Calculated properties

Compound	Symmetry	expt.	Functional	Enthalpy of formation [eV/atom]
tetragonal Li2UO4	I4/mmm	Li2UO4 (Pnma): formation enthalpy -1968.2 kJ/mol (298.15 K, weighted average of two calorimetric cycles, solution calorimetry)	r2SCAN	-2.70